DFT results

At the PBEsol level, ordered Sn0.75Ge0.25O2 (space group Cmmm) shows a lowest optical phonon frequency at Γ (imaginary shown as negative) of 108.8 cm^-1, a directionally averaged lattice thermal conductivity κL at room temperature of 24.82 W m⁻¹ K⁻¹ and a mean κ_lat of the monoisotopic crystal at room temperature of 25.80 W m⁻¹ K⁻¹.
At the r²SCAN+rVV10 level, Pb2SnBr6 (space group R-3m) (at 4 GPa) shows a lowest optical phonon frequency at Γ (imaginary shown as negative) of 26.94 cm^-1.
According to PBEsol, B2CS (space group I-42d) has a lowest optical phonon frequency at Γ (imaginary shown as negative) of 387.5 cm^-1.
At the r2SCAN level, CrSnS2 (space group R-3m) (remark: not the ground state) shows a lowest optical phonon frequency at Γ (imaginary shown as negative) of 21.68 cm^-1.
According to r2SCAN, CrB-type NiB ([100]–[010] shear strain: +2.25%) has a lowest optical phonon frequency at Γ (imaginary shown as negative) of 204.5 cm^-1.
According to rev-vdW-DF2, Heusler Ru2MnGa (space group Fm-3m) (remark: not the ground state) has a lowest optical phonon frequency at Γ (imaginary shown as negative) of 222.4 cm^-1.
At the PET-OMat-S (machine-learned potential) level, Ti2NbMoSi4 (space group Pmm2) shows a lowest optical phonon frequency at Γ (imaginary shown as negative) of 95.24 cm^-1.
At the SevenNet-l3i5 (machine-learned potential) level, InAl4P3As2 (space group Imm2) (-3.6% biaxial strain in the (001) plane, other dimensions held) shows a lowest optical phonon frequency at Γ (imaginary shown as negative) of 58.99 cm^-1.